First-principles data

With DFT (r2SCAN), we obtain for LuPt2Si in Pnma, No. 62 a modulus of elasticity in shear of 65 GPa and a Young's modulus of 174 GPa.
With DFT (r2SCAN), we obtain for Ti3V2Mn3 in Immm, No. 71 a modulus of elasticity in shear of 71 GPa and a Young's modulus of 173 GPa.
Calculations on IrZnIn in Pnma, No. 62 with DFT (r2SCAN) yield a modulus of elasticity in shear of 43 GPa and a Young's modulus of 116 GPa.
With DFT (r2SCAN), we obtain for Ta4CoGe in P4/mcc, No. 124 a modulus of elasticity in shear of 130 GPa and a Young's modulus of 327 GPa.
Calculations on Ti7PtAl24 in P4/mmm, No. 123 with DFT (r2SCAN) yield a modulus of elasticity in shear of 86 GPa and a Young's modulus of 207 GPa.
Calculations on GeSiTe3 in P-31m, No. 162 with DFT (r2SCAN) yield a modulus of elasticity in shear of 10 GPa and a Young's modulus of 27 GPa.
Calculations on MgZr2In5 in P4/mmm, No. 123 with DFT (r2SCAN) yield a modulus of elasticity in shear of 39 GPa and a Young's modulus of 100 GPa.
With DFT (r2SCAN), we obtain for Bi5In2O12 in C2/m, No. 12 a modulus of elasticity in shear of 35 GPa and a Young's modulus of 95 GPa.
Calculations on HfZr5N5 in C2/m, No. 12 with DFT (PBEsol) yield a modulus of elasticity in shear of 129 GPa and a Young's modulus of 327 GPa.
With DFT (r2SCAN), we obtain for Hf5Si4 in P41212, No. 92 a modulus of elasticity in shear of 95 GPa and a Young's modulus of 237 GPa.
Calculations on Mg2Cu in Fddd, No. 70 with DFT (r2SCAN) yield a modulus of elasticity in shear of 34 GPa and a Young's modulus of 85 GPa.
With r²SCAN+rVV10, we obtain for AlV3O9 in C2/c, No. 15 a modulus of elasticity in shear of 34 GPa and a Young's modulus of 82 GPa.
With DFT (r2SCAN), we obtain for MnIr8 in I4/mmm, No. 139 a modulus of elasticity in shear of 211 GPa and a Young's modulus of 522 GPa.
With DFT (PBEsol), we obtain for SrRh2Ga2 in Fddd a modulus of elasticity in shear of 33 GPa and a Young's modulus of 89 GPa.
With DFT (r2SCAN), we obtain for Mo3Pt2N in P4132, No. 213 a modulus of elasticity in shear of 141 GPa and a Young's modulus of 369 GPa.
With DFT (r2SCAN), we obtain for Zr2CoAs in P21/m, No. 11 a modulus of elasticity in shear of 81 GPa and a Young's modulus of 202 GPa.